crystal; symmetry; case; theory; remark; result
C_Se + C_Se defect pair, side by side in one Se plane, in free-standing 1L 2H-WSe₂; -; -; rev-vdW-DF2; not checked against measurements; formation energy when neutral (from graphite and solid Se) 5.78 eV
monoclinic HfO2; P21/c; F on O's site next to Nb on Hf's site, charge +1, spin 1/2, on the O site with 3 Hf at a mean 2.08 Å, about C1 symmetry, nucleus: Hf with 7 O at 2.03 to 2.28 Å, 3.35 Å from the atom with the most spin; DFT-HSE06; -; "spin density integrated over the atom's Voronoi cell 0.002 electrons; d contribution to the site's PAW-sphere spin magnetisation 0.001 electrons"
TiN(111) with a full NH adlayer extending the nitrogen sublattice; -; Hf atom (bonded to 4 I, and to 3 N of the surface) of intact adsorbed HfI4, coverage 1.08 per nm²; r2SCAN ΔSCF on r2SCAN+rVV10 geometries; "not checked against measurements; an idealized termination; less sure for a transition metal in a compound"; "shift in Hf 4f7/2 core ionisation energy (binding energy plus adsorbate-free surface work function) relative to hafnium attached to 4 I in HfI₄ gas -4.29 eV; initial-state Hf 4f7/2 binding energy shift (vs. Hf bound to 4 I in gaseous HfI₄, work function of the adsorbate-free surface added) -2.47 eV; final-state (FS) term of the Hf 4f7/2 CLS (ref. Hf bound to 4 I in HfI₄ gas, adsorbate-free surface WF added) -1.82 eV"
(111) BaF₂; -; top Ba atom (originally bonded to 7 F) carrying 1 TMEDA (TMEDA = tetramethylethylenediamine), 1.48 nm² cell; r2SCAN+rVV10; -; "Bader partial charge on the barium atom 1.71 e; sum of the Bader charges of the ligands 0.03 e; outward movement of the Ba atom 0.08 Å; minimum bond length of the Ba atom to the surface 2.62 Å; number of bonds still linking the Ba atom to the surface 7"
amorphous mixed oxide of indium, gallium and zinc in the atomic proportions 2:1:3; -; "Ga atom (neighbours O at 1.81, 1.83, 1.88 and 1.98 Å; nearest metal In at 2.99 Å; 2.44 Å from the defect) at interstitial H (charge +1; as a hydroxyl; nearest metals Ga at 2.4 Å, Zn at 2.6 Å, Zn at 2.7 Å, In at 2.7 Å and Ga at 3.0 Å)"; LAK on r2SCAN geometries; "such values missed their lab check; a learned potential made the glass"; "⁷¹Ga quadrupole coupling constant (C_Q) 26.5 MHz; asymmetry parameter of the nuclear quadrupole interaction 0.51"
4H-SiC; -; vanadium substituting for Si complexed with S substituting for C, 4H polytype, charge 0, spin 3/2, on the quasi-cubic site of C and the quasi-cubic site of Si, about Cs symmetry, nucleus: S with 3 Si at 2.17 Å and 1 V at 2.30 Å, part of the defect, 2.3 Å from the atom with the most spin; r2SCAN on HSE06 geometries; -; "³³S quadrupolar coupling constant C_Q 7.86 MHz; spin density integrated over the atom's Voronoi cell 0.076 electrons"
β-Si₃N₄; -; C-C pair (C_Si–C_Si), net spin 1 μB at charge +1 and 0 μB at charge 0, in a metastable form at charge 0; DFT-HSE06; "the pair isn't bound at some charges; such values missed their lab check"; photoluminescence linewidth at 0 K for recombination of a conduction-band electron with the defect in charge state +1 0.71 eV
AlH(CH3) adsorbed on Al-terminated γ-TiAl(110) precovered with 17.5 Al per nm²; -; 1.37 nm² cell; rev-vdW-DF2; this method missed its lab check on clean surfaces; "formation energy with respect to solid Al and gas-phase CH₄ 0.19 eV; change in E_ads with respect to the pristine surface (positive = less strongly bound) 0.49 eV"
single Pd adatom at an A step (with a square microfacet) of Pt(111); -; -; transition-state theory on r2SCAN+rVV10 with PBEsol's prefactor; "this method missed its lab check on barriers; the slab's magnetism may be an artefact; the prefactor is assumed, and may be tenfold off"; "per-path rate constant for interlayer exchange down the step at 25 °C 63 s⁻¹; per-path rate constant for interlayer exchange down the step at 100 °C 8200 s⁻¹; per-path rate constant for interlayer exchange down the step at 250 °C 2.1e+06 s⁻¹; per-path rate constant for interlayer exchange down the step at 400 °C 4.6e+07 s⁻¹"
hydrogen interstitial (H_i) in amorphous In-Sn oxide with In:Sn = 9:1; -; charge -1, with H bonded to In at 1.82 Å, In at 1.92 Å, and 2.38 Å from the nearest O; DFT-r2SCAN; "a learned potential made the glass; this method's wavenumbers just missed their lab check"; "highest harmonic wavenumber of H 1477 1/cm; Bader charge of the hydrogen atom -0.40 e"
gaseous SeHI; -; name: hydridoiodoselenium; binary-encounter-Bethe (BEB) theory on G0W0 levels//ωB97X-D3(BJ); not checked against measurements; electron energy at which the ionization cross section peaks 54 eV
O_i point defect near the interface of a-La₂O₃ on a-SiO₂; -; 3.2 Å into the amorphous La2O3 from interface 1, bonded to 4 La + 1 O at charge +2, bonded to 4 La at charge -2; DFT-r2SCAN; "one site in one model; includes a wider rearrangement of the stack; the defect moves or rebonds away from this site; not converged with the cell's size; the same calculation in HSE06 missed its lab check"; effective electron correlation energy, U_eff, of the defect in charge state +1 -0.74 eV
W–O bond scission in aqueous WO₂(OH)-OWO₂OH, a molecular model of WO₃, by H2O with the aid of NH₃; -; 3 further explicit waters, etchant at 1 mol/L, hydrolysis; ωB97M-V/SMD//B3LYP-D4; "this method missed its lab check; the vibrations don't confirm a saddle; the metal has fewer neighbors than in many solids, so may react far more easily than its film; the metal may hold too few waters; ωB97M-V's barriers on metals are below measured ones; forms with a further bridge, which can be much lower, were left out"; "Gibbs free energy barrier at 25 °C (largest rise from the reactants or any preceding minimum) 44.1 kJ mol⁻¹; common logarithm of the transition-state theory (TST) rate per bond per second in 1 molar etchant at 25 °C 5.1"
O vacancy with extra H near the Ga-terminated GaAs(001)/Al₂O₃ interface; -; 0.1 Å into the amorphous Al2O3 from interface 1, the upper cation-terminated (001) face of GaAs against Al2O3; DFT-r2SCAN; "one site in one model; includes a wider rearrangement of the stack; a lower structure may be missing; its depth differs with its charge; not checked against measurements"; "H binding energy, E_F at the top of the GaAs valence band, reference interstitial H 5.5 Å into amorphous Al₂O₃, positive when bound 0.32 eV; E_b (>0 bound) vs. interstitial H at 5.5 Å in a-Al₂O₃, E_F at mid-gap of GaAs 0.32 eV"
clean Ru(0001) surface; -; band of the antisymmetric C-H stretch of CH3 bonded to three Ru (6 modes per cell) at the reacting site after the step AlMe2* → AlMe* + Me* (earlier: AlMe3 monomer dissociates at its bond to Me), 1.0 nm² cell; r2SCAN+rVV10; "such values missed their lab check in r2SCAN+rVV10; one Me had left the Al atom beforehand, which the equation doesn't show; the product may have lower forms"; "lower end of the band's harmonic frequency range 2826 1/cm; harmonic wave number of the uppermost mode in the band 2866 1/cm"
the aqueous equilibrium [Hg(C2H3O2)(H2O)3]⁺ ⇌ [Hg(C2H3O2)(OH)(H2O)2] + H⁺; -; ligand, in any protonation state: acetate; r2SCAN-D4/SMD//B3LYP-D4 with 12 explicit outer waters; "the same calculation in ωB97M-V/SMD missed its lab check; the method's mean absolute error on like measurements is 2.6 log units; a structure keeps a stray imaginary mode"; −log₁₀ K_a (T = 25 °C) 0.2
BaZrO3; Pm-3m; cubic perovskite structure, in tension along [111], other stresses relaxed; DFT-r2SCAN; -; "transverse strain along [1-10] at 1% tensile strain -0.3 %; transverse strain along [1-10] at 2.5% tensile strain -0.7 %; transverse strain along [1-10] at 5% tensile strain -1.3 %"
clean Cu(111) surface; -; "band of the C-O stretch of CO bonded to Mo (the lower in wavenumber of 2 such; 4 modes per cell) at the reacting site after the step Mo(CO)6 → Mo(CO)5* + CO*, 0.9 nm² cell"; DFT-PBEsol; the product may have lower forms; average interatomic distance in the bonds that stretch 1.160 Å
cassiterite (SnO₂); -; Al substituting for Sn (Al_Sn), net spin 1 μB at charge 0 and 0 μB at charge -1; HISS + one-dimensional multiphonon theory with HSE06 coupling; "the carrier changes its orbital on the way; from an extrapolated curve; near or past the s-wave limit, so it only shows fast capture; such values missed their lab check badly, and real capture can be far faster"; direct multiphonon-emission cross section for valence-band hole capture at 300 K, q = -1 3.3e-12 cm²
alpha-Al2O3; R-3c; Ca on Al's site next to Y on Al's site, in its lowest form at each charge; DFT-HSE06; "the supercell may bias an open shell's anisotropy; not checked against measurements"; "ΔE^f (q = 0, hydrostatic, ΔV/V_0 = -1.5%) 588 meV; ΔE^f (q = 0, hydrostatic, ΔV/V_0 = +1.5%) -581 meV; E_form(ε_biax = -2%) − E_form(ε_biax = 0), (001) plane, q = 0 1574 meV; E_form(ε_biax = +2%) − E_form(ε_biax = 0), (001) plane, q = 0 -1540 meV; E_form(ε = -1%) − E_form(ε = 0), uniaxial σ ∥ [100], q = 0, lowest-energy orientation 240 meV; E_form(ε = +1%) − E_form(ε = 0), uniaxial σ ∥ [100], q = 0, lowest-energy orientation -313 meV"
hydroxylated (0001) slab of wurtzite ZnO (bridging OH: 5.6 nm⁻²); -; "Zr atom (in C9H17N2Zr; bonded to 2 N and 5 C, and to 2 O of the surface) of the adsorbed product of the step O-H* + ZrCp(NMe2)3 → O-Zr(C5H5)(NMe2)2* + HNMe2, coverage 0.92 per nm²"; PBEsol ΔSCF on r2SCAN+rVV10 geometries; "not checked against measurements; the slab has an unscreened polarization field; the product may have lower forms; less sure for a transition metal in a compound"; shift in Zr 3d5/2 binding energy from Zr bonded to 3 N and 5 C in gas-phase ZrCp(NMe2)3 -1.57 eV
Al3Ti; I4/mmm; randomly placed Ti atoms on Al sites, D022 structure, 3.1 per 100 lattice sites, or 4% of the Al sites, begun with parallel moments; LDA on PBEsol geometries; relaxed without spin; DOS at E_F 0.51 states/(eV atom)
GaN; P63mc; Cu on Ga's site at the threading edge (a-type) dislocation, Burgers vector 1/3⟨11-20⟩, line along [0001], glide plane (1-100), core structure: 5/7 ring, one defect per 10.4 Å of line; HSE06 on r2SCAN geometries; not checked against measurements; "equilibrium charge state q at the dislocation core for E_F = E_VBM + 51% of E_g 0.00 e; stable q (bulk site, E_F 51% of the way from VBM to CBM) -1 e; Fermi level above the bulk VBM at which the defect in the bulk changes between charge states +1 and 0 0.30 eV; Fermi level above the bulk VBM at which the defect in the bulk changes between charge states 0 and -1 0.99 eV; Fermi level above the bulk VBM at which the defect in the bulk changes between charge states -1 and -2 2.94 eV"
bare CoSi2(111), ending in a Si-Co-Si trilayer; -; ordered monolayer of the amine C6H7N (R-NH2 → RNH2*, R = phenyl), 4.1 molecules per nm², 2 per cell; rev-vdW-DF2; "not checked against measurements; not every molecule is bonded to the surface"; "energy change per molecule on reaction of the gas with the uncoated surface (negative if energy is released) -0.89 eV; energy change per unit area on reaction of the gas with the uncoated surface (negative if energy is released) -3.6 eV/nm²"